Cr(110)/Al-ended Ta2AlC(0001) (211 MAX structure) | r²SCAN+rVV10 | contact angle 69 degrees
Pt3Sn(111)/B-ended VB2(0001) (aluminium diboride structure) | r²SCAN+rVV10 (remark: the work of adhesion missed its lab check) | contact angle 0 degrees
Zn(0001)/Ta3N5(110) (pseudobrookite structure) | r²SCAN+rVV10 (remark: this method failed its lab check) | contact angle 74 degrees
Ca(001)/TiN(001) (rock salt structure) | r²SCAN+rVV10 | contact angle 20 degrees
AgMg(110)/Al-ended AlB2(10−14) (aluminium diboride structure) | r²SCAN+rVV10 (remark: this method failed its lab check) | contact angle 28 degrees
Al(111)/B-ended ReB2(0001) (rhenium diboride structure) | r²SCAN+rVV10 (remark: the work of adhesion missed its lab check) | contact angle 32 degrees
Au(001)/WSi2(110) (molybdenum disilicide structure) | r²SCAN+rVV10 | contact angle 35 degrees
Bi(0001)/N-ended MoN(11−20) (δ-MoN structure) | r²SCAN+rVV10 | contact angle 0 degrees